Simulation summary

alpha-Al2O3 in R-3c, Hf on Al's site next to N on O's site, charge +1, spin 1/2, about C1 symmetry, nucleus: Al with 5 O at 1.81 to 2.04 Å and 1 N at 1.93 Å, 1.93 Å from the atom with the most spin
functional: HSE06
remark: the sign means little, as η is near 1
²⁷Al C_Q: 4.29 MHz
electric field gradient asymmetry parameter: 0.94

aluminum nitride (AlN), lithium–calcium complex (Li_Al–Ca_Al), charge 0, spin 1/2, about C1 symmetry, nucleus: Al with 4 N at 1.84 to 1.96 Å, 2.79 Å from the atom with the most spin
functional: PBEsol on HSE06 geometries
²⁷Al C_Q: 11.0 MHz
site spin magnetisation (Voronoi-cell integration): 0.006 electrons